Calculated properties

* Os(0001) on TiN(001) (rock salt structure): r2SCAN+rVV10 interface separation energy 2.74 J/m2, interfacial work of adhesion (bounded above by 2γ of the metal) 2.74 J/m2, Young contact angle θY 104 °, equilibrium interface separation deq 2.28 Å
* I4/mmm MoSi2(001) on P-31m Li2ZrF6(10-10): r2SCAN+rVV10 (remark: this method failed a lab check: work of separation) work of separation per unit area 0.274 J/m2
* CaHBr bilayer: r2SCAN+rVV10 separation energy per unit area 0.270 J/m2, interfacial shear stiffness 31.4 GPa/nm, interlayer gap measured between outermost atom centers 2.73 Å
* Fm-3m SrF2(111) on I4/mmm Ba2ZnN2(101): r2SCAN+rVV10 work of separation per unit area 0.403 J/m2, closest atomic contact across the interface 2.67 Å, interfacial dipole energy 1.18 eV
* Fm-3m Au(100) on P42/mnm MnO2(100): r2SCAN+rVV10 (remark: this method failed a lab check: work of separation) work of separation per unit area 1.24 J/m2
* F-43m InAs(110) on R-3c Ba3W2O9(01-12): r2SCAN+rVV10 work of separation per unit area 0.575 J/m2, closest atomic contact across the interface 2.29 Å, interfacial dipole energy 1.25 eV
* P63/mmc Nb2AlC(0001) on Amm2 BaTiO3(010): r2SCAN+rVV10 (remark: this method failed a lab check: work of separation) work of separation per unit area 2.10 J/m2
* cubic SrO (100) on trigonal SrMg2N2 (0001), fit 2: r2SCAN+rVV10 work of separation per unit area 0.711 J/m2, closest atomic contact across the interface 2.00 Å, interfacial dipole energy -1.21 eV
* La(111) on Ti-ended Ti2AlC(0001) (211 MAX structure): r2SCAN+rVV10 interface separation energy 2.82 J/m2, interfacial work of adhesion (bounded above by 2γ of the metal) 1.70 J/m2, Young contact angle θY 0 °, equilibrium interface separation deq 2.92 Å
* cubic CdS (110) on zinc-blende BeTe (110): r2SCAN+rVV10 work of separation per unit area 1.35 J/m2, closest atomic contact across the interface 2.07 Å, interfacial dipole energy -0.130 eV
* hexagonal Mg (0001) on cubic HoTl (110), fit 2: r2SCAN+rVV10 work of separation per unit area 1.41 J/m2, closest atomic contact across the interface 2.87 Å, V_CPD 0.0122 eV
* cubic Gd2O3 (110) on chalcopyrite CuBS2 (101): r2SCAN+rVV10 work of separation per unit area 1.55 J/m2, closest atomic contact across the interface 1.33 Å, interfacial dipole energy -2.26 eV